{"formula": "La2Pd7PtAl6", "sg": "Pm, monoclinic", "xc": "AM05", "N(E) within ~0.4 eV of EF [states/eV per atom]": 0.486}
{"formula": "TiTaMoIr", "sg": "F-43m, cubic", "case": "(1 1 0) slab, 4.4 Å film", "xc": "r²SCAN+SOC", "N(E) within ~0.2 eV of EF [states/eV per atom]": 0.841}
{"formula": "Pd8Sn", "sg": "I4/mmm, tetragonal", "case": "(1 1 0) slab, 11.7 Å film", "xc": "DFT-r2SCAN", "N(E) within ~0.2 eV of EF [states/eV per atom]": 1.026}
{"formula": "Ag3InGa2Se6", "sg": "C2/m, monoclinic", "xc": "DFT-PBEsol", "cell volume per atom [Å³/atom]": 20.3}
{"formula": "SrLaPt2P2", "sg": "P63/mmc", "case": "neutral O interstitial, 36-atom cell", "xc": "DFT-r2SCAN", "greatest distance moved by any host atom [Å]": 0.183}
{"formula": "Mg2ScPd3", "sg": "P4/mmm, tetragonal", "xc": "DFT-HSE06", "N(E) within ~0.4 eV of EF [states/eV per atom]": 0.379}
{"formula": "Sb4O2S2TeSe", "sg": "Cm, monoclinic", "xc": "rev-vdW-DF2", "remark": "doubtful: two programs disagree under rev-vdW-DF2", "calculated band-gap energy [eV]": 0.52}
{"formula": "CuFeSb", "sg": "P4/nmm, tetragonal", "case": "(1 0 0) slab, 5.8 Å film", "xc": "DFT-r2SCAN", "N(E) within ~0.2 eV of EF [states/eV per atom]": 0.428, "spin polarisation near the Fermi level [%]": 5.92, "highest spin moment of any atom [μB]": 2.992}
{"formula": "SnO2", "sg": "Pnma", "case": "(001) surface, 5.6 Å film", "xc": "DFT-PBEsol", "CBM depth below vacuum [eV]": 6.43, "lab value": "SnO2 (rutile, P42/mnm): electron affinity 4.5 eV (approximate, from conduction band minimum versus vacuum)"}
{"formula": "Ti3CuAl2", "sg": "P2/m, monoclinic", "case": "(0 0 1) slab, 20.5 Å film", "xc": "DFT-PBEsol", "N(E) within ~0.2 eV of EF [states/eV per atom]": 1.083}
{"formula": "Mg6Ir", "sg": "Cmcm, orthorhombic", "xc": "r²SCAN+D3(BJ)+SOC", "N(E) within ~0.4 eV of EF [states/eV per atom]": 0.429}
{"formula": "Au2AgZn", "case": "(110) slab, about 10 Å thick, with In for the outermost Ag", "xc": "HSE03", "work function φ [eV]": 4.53}
{"formula": "La4RhAg3", "sg": "Pmm2, orthorhombic", "xc": "PET-OMat-S (machine-learned potential)", "cell volume per atom [Å³/atom]": 27.8}
{"formula": "YHBrI", "sg": "R3m, rhombohedral", "case": "2D sheet, 2 layers", "xc": "HSE06+D3", "remark": "doubtful", "valence band maximum below the vacuum level [eV]": 6.88}
{"formula": "In6NP5", "sg": "P3m1, trigonal", "xc": "DFT-HSE06", "calculated gap between the highest occupied and lowest unoccupied levels [eV]": 0.033}
{"formula": "VNi3", "sg": "Pmmn", "xc": "DFT (LDA)", "N(E) within ~0.2 eV of EF [states/eV per atom]": 0.843}